According to PBEsol, the fcc Cu Σ5(310)[001] symmetric tilt grain boundary with substitutional Te (one Te atom per 0.20 nm² of boundary, pulled along its normal at 0 K with the lateral lattice held, 40-site bicrystal 3.6 Å across at its narrowest with boundaries 12 Å apart, strain counted from the clean bicrystal's length, tension positive) has a normal traction at 16.5% strain of 12.4 GPa and a normal traction at 17.25% strain of 12.4 GPa. According to r²SCAN, C at an interstitial site in the Σ3(111)[1-10] symmetric tilt grain boundary of bcc W (one C atom per 0.17 nm² of boundary, pulled along its normal at 0 K with the lateral lattice held, 30-site bicrystal 4.5 Å across at its narrowest with boundaries 14 Å apart, strain counted from the clean bicrystal's length, tension positive) has a normal traction at 0% strain of -3.2 GPa, a normal traction at 3% strain of 11.2 GPa, a normal traction at 6% strain of 22.2 GPa, a normal traction at 9% strain of 30.1 GPa and a normal traction at 12% strain of 35.2 GPa. According to PBEsol, the Σ3 (111)[1-10] symmetric tilt grain boundary in bcc Mo (pulled along its normal at 0 K with the lateral lattice held, 30-site bicrystal 4.5 Å across at its narrowest with boundaries 14 Å apart, 450 eV cutoff, strain counted from the clean bicrystal's length, tension positive) (remark: not fully relaxed) has a normal traction at 23.25% strain of 27.5 GPa and a normal traction at 24% strain of 25.2 GPa.